Calculated properties

* ScBi3O6 [P-3m1]: HSEsol computed E_g (direct) 2.381 eV